{"compound": "C5Si4V", "space_group": "R3m", "method": "LAK", "magnetization M [μB per atom]": 0.10}
{"compound": "CsRbH2Cl4", "space_group": "I422", "method": "BEEF-vdW", "remark": "doubtful", "hole eff. mass (directional harmonic avg.) [m₀]": 1.786}
{"compound": "alpha-Bi2O5Se", "space_group": "Aem2", "system": "sheared by +3.6% between the [001] and [100] axes", "method": "HSE06+D3(BJ)", "theoretical minimum direct energy gap [eV]": 4.131, "hole eff. mass (directional harmonic avg.) [m₀]": 1.976}
{"compound": "chalcopyrite CdGeAs2", "space_group": "I-42d", "system": "-1.2% biaxial strain in the (100) plane", "method": "B3LYP", "remark": "doubtful: the gap is so narrow that the bands may be crossed or inverted", "theoretical energy gap [eV]": 0.13, "experimental value": "unstrained CdGeAs2 (I-42d): band gap = 0.53 eV"}